{"compound": "2H-WS2", "space_group": "P63/mmc", "system": "Cl on S's site next to Nb on W's site, 2H polytype, at the measured lattice, charge 0", "method": "r2SCAN meta-GGA", "remark": "such values missed their lab check, which had only other elements", "ΔE_B(S 2p) relative to the perfect crystal (initial state, mean of 2 atoms 4.0 Å from the defect centre) [eV]": 0.07, "ΔE_B(W 4f) relative to the perfect crystal (initial state, mean of 2 atoms 4.1 Å from the defect centre) [eV]": -0.12}
{"compound": "zincblende ZnS", "space_group": "F-43m, #216", "system": "vacancy on the Zn sublattice adjacent to a substitutional Al impurity at the Zn site, q = -1", "method": "r2SCAN meta-GGA", "remark": "such values missed their lab check, which had only other elements", "initial-state S 2p core-level binding energy shift relative to the pristine crystal for an atom 1.3 Å from the defect center [eV]": -0.84, "ΔE_B(S 2p) relative to the perfect crystal (initial state, mean of 2 atoms 2.9 Å from the defect centre) [eV]": -1.29, "ΔE_B(S 2p) relative to the perfect crystal (initial state, mean of 2 atoms 3.0 Å from the defect centre) [eV]": -0.03, "ΔE_B(Zn 2p) relative to the perfect crystal (initial state, mean of 2 atoms 3.2 Å from the defect centre) [eV]": -0.40, "ΔE_B(Zn 2p) relative to the perfect crystal (initial state, mean of 2 atoms 3.3 Å from the defect centre) [eV]": -0.48, "initial-state S 2p core-level binding energy shift relative to the pristine crystal for an atom 3.9 Å from the defect center [eV]": -1.36}